DFT results

At the r²SCAN+rVV10 level, Lu2Mg2Si2Te (space group R-3m) shows an elastic shear modulus of 49 GPa and a Young's modulus (Y) of 118 GPa.
According to HSE, BaLaCuS$_3$ (space group Pnma) has a calculated energy gap of 1.9 eV.
According to r²SCAN, a (10$\bar{1}$3)-oriented surface of α-zirconium (space group P6$_3$/mmc) has a WF of 3.5 eV. Measurements on Zr (P63/mmc) find a work function of 4 eV (polycrystal, preferred literature value).
At the r²SCAN+rVV10 level, Ge31NbTe8Se24 (space group R3m) shows a bulk modulus B of 37 GPa.